DFT results

SiO2/4H-SiC(1-100), C atom (bonded to 4 Si at 1.84 to 1.93 Å; 2.1 Å from the defect's centre; 2.9 Å into the 4H-SiC from the interface) at interstitial H (charge -1; 1.7 Å into the 4H-SiC from the interface) in a stack by HSE06 hybrid DFT (remark: one small model of the interface) → q_C (IAO, ground state) -1.06 e